Computed values

When a (110)-oriented surface of cubic antiperovskite Ca₃AsN (outermost layer a half layer of Ca, subsurface CaAsN) is calculated with r²SCAN (remark: The ionisation energy lies outside the usual range, so it may be wrong), the γ_surf is 0.88 J m-2.

We ran r²SCAN on a (100)-oriented surface of monoclinic V₄SnO₁₂ (C2) (outermost layer 2 O (out of 3 O), subsurface O, O, V, V, O (out of 3 O) and O) and found that its energy of occupied surface states above the valence band maximum is 0.83 eV and its isotropic part of the surface stress tensor (positive for tension) is 0.3 N/m.